First-principles data

Task: estimate the DFT (PBEsol) result for the (100) surface of CuSnO2 (I4mm) (7.7 Å film).
Answer: electronic DOS in a window of about ±0.2 eV centered on the Fermi energy 0.506 states/eV per atom, spin polarization near the Fermi level -36.89 % and largest atomic spin magnetic moment 0.319 μB

Task: estimate the revPBE result for a slab model of the (001) surface of ZrC (zirconium carbide) (about 9 Å thick, with Hf for the outermost Zr).
Answer: electronic DOS in a window of about ±0.2 eV centered on the Fermi energy 0.156 states/eV per atom

Task: estimate the DFT-LDA result for omega-phase zirconium.
Answer: electronic DOS in a window of about ±0.2 eV centered on the Fermi energy 0.993 states/eV per atom

Task: estimate the DFT (PBE) result for a (010)-oriented surface of NiPdSi2 (Pmc2_1) (17.8 Å film).
Answer: electronic DOS in a window of about ±0.2 eV centered on the Fermi energy 0.421 states/eV per atom

Task: estimate the WC result for a (010)-oriented surface of C3HfNbTa (Imm2) (11.2 Å film).
Answer: electronic DOS in a window of about ±0.2 eV centered on the Fermi energy 0.413 states/eV per atom

Q: What does DFT (PBE) give for a (010)-oriented surface of ordered WGe0.5Si1.5 (Amm2) (4.6 Å film) (remark: doubtful)?
A: The electronic DOS in a window of about ±0.2 eV centered on the Fermi energy is 0.783 states/eV per atom.

Q: What does DFT (PBE) give for the (010) surface of TaW2CN2 (Amm2) (17.6 Å film)?
A: The electronic DOS in a window of about ±0.2 eV centered on the Fermi energy is 0.318 states/eV per atom.

Task: estimate the DFT (PBE) result for a (11-20)-oriented surface of C4Hf3Nb (R-3m) (6.5 Å film).
Answer: electronic DOS in a window of about ±0.2 eV centered on the Fermi energy 0.378 states/eV per atom

Q: What does vdW-DF-cx give for a (110)-oriented surface of L10 NiPt (P4/mmm) (9.5 Å film)?
A: The electronic DOS in a window of about ±0.2 eV centered on the Fermi energy is 1.602 states/eV per atom, the spin polarization near the Fermi level is -56.05 % and the largest atomic spin magnetic moment is 0.791 μB.

Task: estimate the LDA (VWN) result for a sheet of 1T-TiTe2 (P-3m1) (4 layers).
Answer: electronic DOS in a window of about ±0.2 eV centered on the Fermi energy 0.505 states/eV per atom

Q: What does DFT-LDA give for MoN2Ru (Pnnm)?
A: The electronic DOS in a window of about ±0.2 eV centered on the Fermi energy is 0.776 states/eV per atom.

Task: estimate the PBE+D3(BJ) result for a (010)-oriented surface of lautite (AsCuS) (7.5 Å film).
Answer: electronic DOS in a window of about ±0.2 eV centered on the Fermi energy 0.306 states/eV per atom

Task: estimate the PBEsol+SOC result for a (0001) film of Pb (about 12 Å thick, with Sn for the outermost Pb).
Answer: electronic DOS in a window of about ±0.2 eV centered on the Fermi energy 0.564 states/eV per atom

Q: What does DFT (r2SCAN) give for the (10-10) surface of PdAuSn2 (P-3m1) (11.0 Å film) (remark: doubtful: the k-mesh, or the interpolation on it, may be too coarse)?
A: The electronic DOS in a window of about ±0.2 eV centered on the Fermi energy is 0.497 states/eV per atom.

Q: What does WC give for ordered Sn0.25Si0.25Ge0.5 (R3m) (remark: doubtful)?
A: The electronic DOS in a window of about ±0.2 eV centered on the Fermi energy is 0.049 states/eV per atom.

Q: What does DFT (r2SCAN) give for the (111) surface of Mo (Im-3m) (3.6 Å film)?
A: The electronic DOS in a window of about ±0.2 eV centered on the Fermi energy is 1.782 states/eV per atom.

Q: What does DFT (PBE) give for N3NbTa2 (P-62m)?
A: The electronic DOS in a window of about ±0.2 eV centered on the Fermi energy is 0.121 states/eV per atom.

Q: What does DFT (PBE) give for a (001)-oriented surface of Au2Ni3Sn2 (C2/m) (15.1 Å film)?
A: The electronic DOS in a window of about ±0.2 eV centered on the Fermi energy is 0.730 states/eV per atom.

Q: What does PBE+D3(BJ) give for a sheet of GeSe2 (P-3m1) (3 layers)?
A: The electronic DOS in a window of about ±0.2 eV centered on the Fermi energy is 0.274 states/eV per atom.

Q: What does DFT (r2SCAN) give for a (001)-oriented surface of TiSi2-type titanium digermanide (11.0 Å film)?
A: The electronic DOS in a window of about ±0.2 eV centered on the Fermi energy is 0.688 states/eV per atom.

Q: What does DFT (PBE) give for the (010) surface of ScGe (Cmcm) (10.1 Å film)?
A: The electronic DOS in a window of about ±0.2 eV centered on the Fermi energy is 0.595 states/eV per atom.

Q: What does DFT (PBEsol) give for the (001) surface of RhSn (P213) (5.1 Å film)?
A: The electronic DOS in a window of about ±0.2 eV centered on the Fermi energy is 0.557 states/eV per atom.

Q: What does DFT-LDA give for a (001)-oriented surface of MoSi4Ti (P2/c) (5.9 Å film)?
A: The electronic DOS in a window of about ±0.2 eV centered on the Fermi energy is 0.572 states/eV per atom.

Q: What does DFT-LDA give for a slab model of the (001) surface of MoSi2 (molybdenum disilicide) (about 8 Å thick)?
A: The electronic DOS in a window of about ±0.2 eV centered on the Fermi energy is 0.504 states/eV per atom.